Calculations on Mo(NH3)Cl4* → Mo(NH3)Cl3* + Cl* on the Mo/N-terminated β-Mo2N(001) surface with harmonic transition-state theory on r²SCAN+rVV10//rev-vdW-DF2 (remark: the same calculation in rev-vdW-DF2 missed its lab check on barriers; may include the slab's own magnetism) yield a log10 of the forward rate constant in s⁻¹ (200 °C) of 6.1, a log10 of the forward rate constant in s⁻¹ (300 °C) of 7.3 and a log10 of the forward rate constant in s⁻¹ (400 °C) of 8.1.
Calculations on the reaction Co(Me-amd)2* → Co(CH3NC(CH2)NCH3)(Me-amd)* + H* on Si-terminated CoSi2(111) (Me-amd: N,N'-dimethylacetamidinate) with harmonic transition-state theory on RPBE//rev-vdW-DF2 yield a log10 of the forward rate constant in s⁻¹ (200 °C) of 2.9, a log10 of the forward rate constant in s⁻¹ (300 °C) of 4.6, a log10 of the forward rate constant in s⁻¹ (400 °C) of 5.7, a log10 of the backward rate constant in s⁻¹ (300 °C, per site at unit coverages) of 5.6 and a log10 of the reaction probability per collision from the gas (300 °C) of -4.0.